Simulation summary

Compound & Space group & Functional & Mean Bader basin volume V$_{Bader}$ of Ti [Å3] & Mean Bader basin volume V$_{Bader}$ of Mn [Å3] & Mean Bader basin volume V$_{Bader}$ of Ru [Å3] \\
\hline
Ti$_{4}$Mn$_{3}$Ru & P4/mmm, No. 123 & r2SCAN meta-GGA & 10.2 & 17.0 & 20.0 \\